Formula & System & Theory & Remark & Thermochemical onset at 0 K [eV] \\
\hline
dissociative electron attachment to gas-phase MgI(OH) yielding I⁻ and Mg(OH) & - & B2GP-PLYP-D3(BJ)//ωB97X-D3(BJ) & not checked against measurements & 0.51 \\
gas-phase dissociative ionization e⁻ + B(NHMe)3 → B(NHMe)2 + NHMe⁺ (rearranged) + 2 e⁻ & - & r2SCAN-D4//ωB97X-D3(BJ) & not checked against measurements & 10.87 \\
the gas-phase dissociative electron attachment e⁻ + TiCl(NMe2) → Ti(NMe2) + Cl⁻ & - & ωB97M-V//ωB97X-D3(BJ) & not checked against measurements; a ground state's spin is unsure & 1.56 \\
the gas-phase dissociative ionization e⁻ + Ru(Me-amd)2(CO) → Ru(Me-amd)(CO)⁺ + Me-amd + 2 e⁻ & Me-amd: N,N'-dimethylacetamidinato & B2GP-PLYP-D3(BJ)//ωB97X-D3(BJ) & not checked against measurements & 10.41 \\
gas-phase dissociative electron attachment e⁻ + GeMe2Cl2 → GeMeCl2 + CH3⁻ & - & B2GP-PLYP-D3(BJ)//ωB97X-D3(BJ) & not checked against measurements & 3.40 \\
gas-phase dissociative ionization e⁻ + RuCpEt(CO) → RuCp(CO) + C2H5⁺ + 2 e⁻ & - & r2SCAN-D4//ωB97X-D3(BJ) & not checked against measurements & 11.14 \\
gas-phase ion-pair formation e⁻ + Ir(allyl)(CO) → Ir(CO)⁻ + allyl⁺ + e⁻ & - & PBE0-D3(BJ)//ωB97X-D3(BJ) & not checked against measurements & 9.96 \\
gas-phase dissociative electron attachment e⁻ + n-C4F9 → n-C3F7⁻ + CF2 & parent molecule: nonafluorobutyl radical & ωB97M-V//ωB97X-D3(BJ) & not checked against measurements & 0.11 \\
gas-phase ion-pair formation e⁻ + Nb(OMe)3 → Nb(OMe)2⁺ + OCH3⁻ + e⁻ & - & B2GP-PLYP-D3(BJ)//ωB97X-D3(BJ) & not checked against measurements & 9.37 \\
gas-phase dissociative ionization e⁻ + SiH3(iPr) → SiH2(iPr)⁺ + H + 2 e⁻ & - & B2GP-PLYP-D3(BJ)//ωB97X-D3(BJ) & not checked against measurements & 10.78 \\
dissociative electron attachment to gas-phase OCH$_3$ yielding O⁻ and CH$_3$ & parent molecule: methoxy radical & CCSD(T)//ωB97X-D3(BJ) & not checked against measurements & 2.37 \\
gas-phase EI fragmentation pathway Sn(SiH$_3$)$_4$ + e⁻ → [Sn(SiH$_3$)$_3$]⁺ + SiH$_3$ + 2e⁻ & - & B2GP-PLYP-D3(BJ)//ωB97X-D3(BJ) & not checked against measurements & 9.49 \\
the gas-phase dissociative ionization e⁻ + WO2S → WOS⁺ + O + 2 e⁻ & - & CCSD(T)//ωB97X-D3(BJ) & not checked against measurements & 14.64 \\
electron-induced ionization and fragmentation of an isolated MoCl$_5$(SH) molecule into a weakly bound MoCl$_4$(SH)⁺ complex and atomic chlorine (2 outgoing electrons) & - & B2GP-PLYP-D3(BJ)//ωB97X-D3(BJ) & not checked against measurements & 9.15 \\
gas-phase dissociative electron attachment e⁻ + 1,4-C6H4(NH2)2 → C6H6N⁻ (SMILES Nc1cc[c]cc1) + NH2 & parent molecule: 1,4-diaminobenzene & CCSD(T)//ωB97X-D3(BJ) & not checked against measurements & 3.31 \\
gas-phase dissociative ionization e⁻ + Ge(OH)(dmap) → Ge(OH) + dmap⁺ (rearranged) + 2 e⁻ & dmap: 1-dimethylamino-2-propoxo & PBE0-D3(BJ)//ωB97X-D3(BJ) & not checked against measurements & 9.20 \\
SiCl$_3$⁻ production from Si$_2$Cl$_6$ by gas-phase dissociative attachment (neutral fragment SiCl$_3$) & - & ωB97M-V//ωB97X-D3(BJ) & not checked against measurements & 0.33 \\
the gas-phase dissociative electron attachment e⁻ + Si(vinyl)Cl3 → Si(vinyl)Cl2 + Cl⁻ & - & r2SCAN-D4//ωB97X-D3(BJ) & not checked against measurements & 1.03 \\
gas-phase dissociative electron attachment e⁻ + ZnMe(iPr) → Zn(iPr) + CH3⁻ & - & CCSD(T)//ωB97X-D3(BJ) & not checked against measurements & 3.03 \\
gas-phase dissociative electron attachment e⁻ + Et2S2 → CH3CHSSCH2CH3⁻ + H & parent molecule: diethyl disulfide & ωB97M-V//ωB97X-D3(BJ) & not checked against measurements & 2.49 \\
the gas-phase ion-pair formation e⁻ + Ga(allyl)Me2 → Ga(allyl)Me⁺ + CH3⁻ + e⁻ & - & PBE0-D3(BJ)//ωB97X-D3(BJ) & not checked against measurements & 9.08 \\
gas-phase dissociative electron attachment e⁻ + NEtMe2 → (CH3)2NCHCH3⁻ + H & parent molecule: ethyldimethylamine & PBE0-D3(BJ)//ωB97X-D3(BJ) & not checked against measurements & 4.16 \\
gas-phase dissociative ionization e⁻ + Ti(OEt) → Ti + OEt⁺ (rearranged) + 2 e⁻ & - & B2GP-PLYP-D3(BJ)//ωB97X-D3(BJ) & not checked against measurements; a ground state's spin is unsure & 10.12 \\
gas-phase ion-pair formation e⁻ + B(OiPr)2 → B(OiPr)⁺ + OiPr⁻ + e⁻ & - & CCSD(T)//ωB97X-D3(BJ) & not checked against measurements & 10.47 \\